With DFT-r2SCAN, we obtain for interstitial N at the coherent twin boundary on (10-12) in Ru (space group P63/mmc) a nitrogen Bader net charge at the most energetically favourable site within the fault of -1.04 e, a nearest-neighbor distance of N at the most stable fault site of 1.948 Å, a Q_Bader(N), far from the fault of -1.13 e, a nearest-neighbor distance of N far from the fault of 2.005 Å and a relaxation volume Ω_rel in the bulk-like region distant from the fault of 7.8 Å3.
Calculations on an In atom (neighbours O at 2.10, 2.12, 2.15, 2.23, 2.30 and 2.32 Å; nearest metal In at 2.96 Å; 5.15 Å from the defect) at an O vacancy (charge +1; the missing O was bonded to 1 In, 1 Ga and 2 Zn; nearest metals Ga at 1.9 Å, Zn at 2.2 Å, Zn at 2.3 Å, In at 2.4 Å and Zn at 3.3 Å) in InGaZnO4 (amorphous) with HSE06 on r²SCAN geometries (remark: not checked against measurements; a learned potential made the glass; it may ionize in a larger cell; this method's Ga and In couplings were 30 to 70% too small in two measured radicals; the isotropic part lacks core polarization; this form is never the stable one in HSE06) yield a ¹¹⁵In Fermi contact hyperfine coupling of 110 MHz, a principal ¹¹⁵In hyperfine coupling constant of least magnitude of 108 MHz, a ¹¹⁵In A-tensor principal value (middle by absolute value) of 108 MHz and a ¹¹⁵In hyperfine coupling tensor principal component (largest in magnitude) of 115 MHz.
Calculations on a surface Si atom (bonded to 4 O, and to C of the adsorbate; 1.6 Å below the adsorbate-free surface's top heavy atom) beside intact adsorbed CH2 on α-cristobalite SiO2(101) with 4.9 single silanols per nm² (coverage 0.61 per nm²) with HSE06 ΔSCF on r²SCAN+rVV10 geometries (remark: its lab check passed, but had no case like this; at best metastable, as a reacted form is lower) yield a Si 2p3/2 BE (vs. E_vac of the adsorbate-free surface, one-point calibration to experiment) of 107.68 eV and a Si 2p3/2 CLS relative to the substrate component of -1.02 eV.
Calculations on Br atom transfer from adsorbed Al(C2H5)Br2 to the Al-terminated Al3Ti(110) surface, leaving Al(C2H5)Br* with RPBE//rev-vdW-DF2 (remark: this method puts whole depositions too far uphill) yield a reaction energy at infinite separation of the adsorbed species of 0.02 eV.